Computed values

PET-MAD-S 1.6 (machine-learned potential) gives tetragonal Mg₂O₃Zn (I4/mmm, #139) (uniaxially strained by -2.4% along [110]) a total energy per atom referenced to zero strain of 4.328 meV per atom and a tension-positive uniaxial stress of -6.362 GPa. r2SCAN+rVV10 predicts that hexagonal HTeY (P-6m2, #187) (uniaxially strained by -1.2% along [0001]) has a total energy per atom referenced to zero strain of 1.266 meV per atom and a tension-positive uniaxial stress of -1.677 GPa. PET-MAD-S 1.6 (machine-learned potential) gives stannite-type CdCu₂SiTe₄ (uniaxially strained by -3% along [100]) a total energy per atom referenced to zero strain of 2.761 meV per atom and a tension-positive uniaxial stress of -1.010 GPa. GFN1-xTB (tight binding) gives tetragonal Al₄As₂PSb (P-42m, #111) (uniaxially strained by +2.4% along [110]) a total energy per atom referenced to zero strain of 2.137 meV per atom and a tension-positive uniaxial stress of 1.322 GPa. r2SCAN+D3(BJ) predicts that ZrPtSSe3 (P3m1) (+2.25% biaxial strain in the (0001) plane) has a total energy per atom referenced to zero strain of 11.75 meV per atom and an average in-plane stress (σ_xx + σ_yy)/2 (tensile > 0) of 3.569 GPa. PBEsol predicts that chalcopyrite CuInS₂ (I-42d, #122) (biaxially strained by -3% in the (001) plane) has a total energy per atom referenced to zero strain of 8.912 meV per atom and an average in-plane stress (σ_xx + σ_yy)/2 (tensile > 0) of -2.343 GPa. GFN1-xTB (tight binding) predicts that trigonal Al₃As₂P (P3m1, #156) (uniaxially strained by +2% along [1-100]) has a total energy per atom referenced to zero strain of 2.285 meV per atom and a tension-positive uniaxial stress of 1.715 GPa. LDA predicts that monoclinic PdS₃Si (C2/m, #12) (uniaxially strained by -0.75% along [010]) has a total energy per atom referenced to zero strain of 0.467 meV per atom and a tension-positive uniaxial stress of -1.047 GPa. LDA predicts that LiNbO3-type ZnGeO3 (R3c) (-1% uniaxial strain along [11-20]) has a total energy per atom referenced to zero strain of 0.955 meV per atom and a tension-positive uniaxial stress of -3.298 GPa. r²SCAN gives scheelite O₄ScV (biaxially strained by -1.5% in the (001) plane) a total energy per atom referenced to zero strain of 5.404 meV per atom and an average in-plane stress (σ_xx + σ_yy)/2 (tensile > 0) of -5.663 GPa. Tersoff (force field) predicts that AsGa (+0.75% [110]/[001] shear strain) has a total energy per atom referenced to zero strain of 0.156 meV per atom and a τ of 0.285 GPa. SevenNet-0 (machine-learned potential) predicts that monoclinic ordered Sn₀.₂₅Si₀.₃₇₅Ge₀.₃₇₅ (Pm, #6) (uniaxially strained by +2% along [001]) has a total energy per atom referenced to zero strain of 1.552 meV per atom and a tension-positive uniaxial stress of 1.029 GPa.